DFT results

We ran r2SCAN+D3(BJ) on BaYF5 in P4/mmm (-0.75% biaxial strain in the (001) plane) (remark: without LO-TO splitting) and found that its maximum zone-center phonon frequency (no LO-TO splitting) is 441 cm⁻¹. When W₄TiTa₃ in Cmmm, No. 65 is calculated with DFT (LDA) (remark: doubtful: it includes the strain energy of another functional's geometry), the formation energy per atom is 0.0 eV/atom. We ran DFT (r2SCAN) on InAl4PAs4 in R3m (+1% biaxial strain in the (0001) plane) and found that its lowest zone-centre optic mode frequency (negative when imaginary) is 44.22 cm⁻¹. When WNbSSe₃ in P3m1, No. 156 ((0001)-plane biaxial strain: +1.6%) is calculated with rVV10, the D(E) averaged from about 0.2 eV below to about 0.2 eV above E_F is 0.582 states/eV per atom, the E(ε) − E(0) is 6.693 meV atom⁻¹ and the mean biaxial stress (tension positive) is 3.046 GPa. We ran HSEsol on barium yttrium oxide in Cmcm, No. 63 and found that its average volume per atom is 15 A^3/atom. We ran r2SCAN+D3(BJ)-ATM on Ba₂SbNbO₆ in C2/m, No. 12 and found that its lowest zone-centre optic mode frequency (negative when imaginary) is -195.8 cm⁻¹, its orientationally averaged electronic relative permittivity ε_r,∞ is 6.193 and its direction-averaged n(0) is 2.489. When Ni₄PdCo in P3m1, No. 156 is calculated with DFT (PBEsol), the average volume per atom is 11 A^3/atom. We ran rev-vdW-DF2 on NiFe₅ in P4/mmm, No. 123 (+1.5% uniaxial deformation along [001]) (remark: not the ground state) and found that its theoretical band gap is 0.0 eV.